Simulation summary

Task: estimate the harmonic transition-state theory on r²SCAN+rVV10//rev-vdW-DF2 result for Si2H6* → 2 SiH3* on Br-precovered Mo(110) (3.6 Br/nm²) (1.12 nm² cell) (remark: the same calculation in rev-vdW-DF2 missed its lab check on clean surfaces' barriers; only an estimate, as no saddle converged; further bonds break past the saddle).
Answer: log10 of the unblocked reaction probability per gas-surface encounter at 300 °C (no blocking by the layer) 0.0

Task: estimate the harmonic transition-state theory on rev-vdW-DF2 result for SiH(CH3)3(a) → Si(CH3)3(a) + H(a) on the Ru(0001) surface with a preadsorbed silicon density of 11.8 atoms/nm² (1.02 nm² cell) (remark: this method missed its lab check on clean surfaces' barriers; the surface itself rearranges; counts from the reactant's rearranged layer; may be too fast, as any rise to the separated fragments isn't counted).
Answer: log10 of the fraction of gas-phase collisions with the surface that lead to reaction at 300 °C -1.6

Task: estimate the harmonic transition-state theory on optB88-vdW//rev-vdW-DF2 result for breakdown of RhCl(PF3)2* into RhCl(PF3)* and PF3* on an Rh(111) surface carrying a preadsorbed Cl layer of 6.4 atoms per nm² (1.57 nm² cell) (remark: the same calculation in rev-vdW-DF2 missed its lab check on clean surfaces' barriers; the saddle has no imaginary mode on a rigid slab; any barrier to entering the layer is left out; the saddle is mainly another motion than the bond's breaking; may be too fast, as any rise to the separated fragments isn't counted).
Answer: log10 of the unblocked reaction probability per gas-surface encounter at 300 °C (no blocking by the layer) 0.0